Simulation summary

Calculations on cubic Zr-Rh-Bi compound ZrRhBi (No. 216) (T/K = 600) with r²SCAN yield a phonon frequency at 50% of cumulative κ_lat (grain size 100 nm) of 65 cm⁻¹ and a phonon frequency at 90% of cumulative κ_lat (grain size 100 nm) of 114 cm⁻¹.

With r²SCAN, we obtain for hexagonal Ca3SbBO3 (No. 194) a specific heat c_v at 298 K of 0.510 J/g·K.

Calculations on hexagonal Y2O2S (P-3m1) (at 600 K) with r²SCAN yield a phonon frequency at 50% of cumulative κ_lat (grain size 100 nm) of 107 cm⁻¹ and a phonon frequency at 90% of cumulative κ_lat (grain size 100 nm) of 225 cm⁻¹.

Calculations on p-type transport in monoclinic strontium silver gold oxide (Sr2AgAuO4) (No. 12) with r2SCAN+SOC yield a maximum power factor divided by relaxation time at 300 K of 30 ×10¹⁰ W/(m K² s), a maximum power factor divided by relaxation time at 600 K of 57 ×10¹⁰ W/(m K² s) and a maximum power factor divided by relaxation time at 900 K of 71 ×10¹⁰ W/(m K² s).

With r²SCAN, we obtain for monoclinic ZnMgSi2O6 (No. 15) a single-axis rms displacement u_rms (Mg, 0 K) of 0.051 angstrom, a single-axis rms displacement u_rms (Zn, 0 K) of 0.042 angstrom, a single-axis rms displacement u_rms (Si, 0 K) of 0.040 angstrom and a single-axis rms displacement u_rms (O, 0 K) of 0.055 angstrom.

With r²SCAN, we obtain for orthorhombic AlRbSiO4 (No. 33) (T/K = 300) a phonon frequency at 50% of cumulative κ_lat (grain size 100 nm) of 185 cm⁻¹ and a phonon frequency at 90% of cumulative κ_lat (grain size 100 nm) of 548 cm⁻¹.

With r²SCAN, we obtain for tetragonal FeAg2GeS4 (No. 82) a specific heat c_v at 298 K of 0.386 J/g·K.

With r2SCAN+U, we obtain for tetragonal rubidium manganese fluoride (Rb2MnF5) (No. 123) a single-axis rms displacement u_rms (Rb, 298 K) of 0.161 angstrom, a single-axis rms displacement u_rms (Mn, 298 K) of 0.109 angstrom and a single-axis rms displacement u_rms (F, 298 K) of 0.158 angstrom.